Simulation summary

compound, system, functional, remark, ground-state-site segregation energy from an interstitial site in bulk NiAl (negative if energetically favourable) [eV]
H_i at the Σ5 (310)[001] STGB of CsCl-type NiAl, A = 0.78 nm² per solute, RPBE, not checked against measurements, -0.69